| crystal | space group | case | experiment | functional | remark | result |
|---|---|---|---|---|---|---|
| tetragonal TiPd2 | I4/mmm | - | - | rVV10 | - | electronic density of states near the Fermi level (within about 0.4 eV) 0.656 states/eV per atom |
| tetragonal ordered In0.5Al0.5S | I4/mcm | neutral Al_i defect, pure-element reservoirs, 32-atom supercell | - | r²SCAN+SOC | doubtful: it includes the strain energy of another functional's geometry | defect formation enthalpy ΔH_f 2.6 eV |
| trigonal Y3RhAl3Sn2 | P31m | neutral Y_i defect, pure-element reservoirs, 27-atom supercell | - | LAK | doubtful: it includes the strain energy of another functional's geometry | defect formation enthalpy ΔH_f 4.2 eV |
| Zr3AlC2 MAX phase | - | - | - | v2-sregTM | - | electronic density of states near the Fermi level (within about 0.4 eV) 0.294 states/eV per atom |
| cubic TiMnIrGe | F-43m | (110)-oriented surface, 8.4 Å slab | - | GGA-PBEsol | - | E_vac − E_F 4.5 eV |
| CaCoF5 | C2/c | Bi substituting for Ca, 1 in 4 | - | TM | not the ground state | net spin magnetisation per cell 15 Bohr magnetons; largest single-site spin moment (m_max) 3.094 Bohr magnetons |
| monoclinic RuP4 | - | - | band gap 0.38 eV (r, CdP4 type, powder, 300 to 500 K, thermal gap, twice the resistivity activation energy, resistivity vs temperature) | HSE | - | calculated electronic band gap 1.5 eV |
| SrGe2I3Br3 | Cm | - | - | r²SCAN+rVV10 | - | mean bond length at the Br site for 3-fold coordination 2.915 Å; mean bond length at the I site for 3-fold coordination 3.084 Å |